{"formula": "gas-phase ion-pair formation e⁻ + GaH2(NEtMe) → GaH(NEtMe)⁺ + H⁻ + e⁻", "xc": "PBE0-D3(BJ)//ωB97X-D3(BJ)", "remark": "not checked against measurements", "thermochemical threshold energy at 0 K [eV]": 9.03}
{"formula": "electron-induced heterolytic cleavage RuCl₃(NH₂) → RuCl₂(NH₂)⁺ + Cl⁻ in the gas phase", "xc": "PBE0-D3(BJ)//ωB97X-D3(BJ)", "remark": "not checked against measurements", "thermochemical threshold energy at 0 K [eV]": 7.62}